r2SCAN + spin-orbit coupling + Boltzmann transport predicts that the V-Rh compound VRh3 (No. 221) (remark: the same calculation in r2SCAN missed its lab check) has an electron mean free path at 295 K, as ρλ over the phonon-limited resistivity of 8.90 nm and a current-weighted electron mean free path at 295 K of 10.3 nm.

r2SCAN+rVV10 gives one Ga atom on free-standing graphene with a trivacancy (remark: this method missed its lab check; the path didn't fully converge) an energy relative to the free atom (at the transition state for passing through) of -3.16 eV, an energy relative to bulk Ga (at the transition state for passing through) of -0.12 eV and an energy relative to an adatom on the pristine sheet (at the transition state for passing through) of -2.17 eV.

HSE06 predicts that the (F_O + N_O) complex in hafnium zirconate (HfZrO4) (No. 7) (ordered alloy, lowest-energy configuration for each charge state) (remark: its two charges lie on unlike sites or axes; not checked against measurements) has a transition level above the valence band top at a hydrostatic volume change of -1.5% (+2/0) of 1.730 eV, a transition level above the valence band top at a hydrostatic volume change of +1.5% (+2/0) of 1.804 eV, a transition level above the valence band top at -2% biaxial strain in the (001) plane (+2/0) of 1.717 eV, a transition level above the valence band top at +2% biaxial strain in the (001) plane (+2/0) of 1.837 eV, a transition level above the valence band top at -1% strain under uniaxial stress along [100] (+2/0) of 1.758 eV and a transition level above the valence band top at +1% strain under uniaxial stress along [100] (+2/0) of 1.772 eV.

ωB97M-V//r2SCAN+rVV10 gives iodoethane adsorbed on non-crystalline Al2O3 with 7.2 surface OH groups per square nanometer (lateral cell area: 1.11 nm²) (remark: not checked against measurements; one patch of a glass that a learned potential made; the slab has a lower form) a molecular adsorption energy (negative if bound) of -0.71 eV.